First-principles data

SrInP in P3m1, neutral missing P atom (v(P)), pure-element reservoirs, 27-atom supercell
functional: SevenNet-0+D3(BJ) (machine-learned potential)
E_f: 1.5 eV

Fe4Rh5Zn in P4/mmm, (1 1 0) surface, 4.2 Å thick film
functional: HSEsol
remark: doubtful: it includes the strain energy of another functional's geometry
surface formation energy: 2.3 J m⁻²